θ-aluminium oxide, vacancy–Hf defect pair (V_Al–Hf_Al), ground-state configuration in each charge state | DFT-HSE06 (remark: not checked against measurements) | relaxation volume (charge -2, Fermi level at the valence band top): 5.0 Å³ | relaxation volume (charge -2, Fermi level at the conduction band bottom): -9.5 Å³ | slope of the formation energy with tensile biaxial strain in the (001) plane (charge -2, Fermi level at the valence band top): 123 meV/% | slope of the formation energy with tensile strain under uniaxial stress along [100] (charge -2, Fermi level at the valence band top): -132 meV/%
4H-SiC [P63mc], B on C's site next to Be on Si's site, in its lowest form at each charge | DD-r2SCAN (remark: not checked against measurements) | relaxation volume (charge -2, Fermi level at the valence band top): 4.4 Å³ | relaxation volume (charge -2, Fermi level at the conduction band bottom): 3.4 Å³ | slope of the formation energy with tensile biaxial strain in the (001) plane (charge -2, Fermi level at the valence band top): -33 meV/% | slope of the formation energy with tensile strain under uniaxial stress along [100] (charge -2, Fermi level at the valence band top, minimum over orientations): -42 meV/% | slope of the formation energy with tensile strain under uniaxial stress along [100] (charge -2, Fermi level at the valence band top, maximum over orientations): 1 meV/%